Simulation summary

According to DFT-r2SCAN, YSc3Ni8 (space group P3m1) has an electrons per atom (filled shells, Y 4d) of 2.5, a band centre from the Fermi level (filled shells, Y 4d) of -2.62 eV, an electrons per atom (filled shells, Sc 3d) of 1.9, a band centre from the Fermi level (filled shells, Sc 3d) of -2.26 eV, an electrons per atom (filled shells, Ni 3d) of 8.9 and a band centre from the Fermi level (filled shells, Ni 3d) of -2.00 eV.

At the r2SCAN+rVV10 level, BaGa$_2$Te$_2$S$_2$ (space group Cccm) shows an electrons per atom (filled shells, Ba 5p) of 6.0, a band centre from the valence band top (filled shells, Ba 5p) of -12.74 eV, an electrons per atom (filled shells, Ga 4s) of 1.0, a band centre from the valence band top (filled shells, Ga 4s) of -6.79 eV, an electrons per atom (filled shells, Ga 4p) of 1.8 and an electrons per atom (filled shells, Te 5s) of 1.7.